Computed values

According to HSE06 on r2SCAN geometries, a Zn atom (bonded to 4 O; to 5 O without the defect; 1.84 Å from the defect) at an O vacancy (charge 0; the missing O was bonded to 2 In and 2 Zn; nearest metals In at 1.4 Å, Zn at 1.8 Å, In at 2.4 Å, Zn at 2.8 Å and In at 3.8 Å) in amorphous-phase InGaZnO4 (remark: such values missed their lab check; a learned potential made the glass) has a ⁶⁷Zn quadrupole coupling C_Q (eQV_zz/h) of 17.0 MHz.